Calculated properties

Within RPBE//rev-vdW-DF2, the reaction RuCl2(CO)3* → RuCl2(CO)2* + CO* on Ru(0001) precovered with 7.9 NH per nm² (1.02 nm² cell) (remark: the barrier may be too high, as the path starts above the reactants' lowest state; the layer rearranges into a higher form than its reference, and a lower one may exist) is found to have a transition-state level on the energy profile, with the gas-phase reactant as zero of 0.02 eV and a change in transition-state energy from the clean surface, with both energies relative to the gas of 2.52 eV.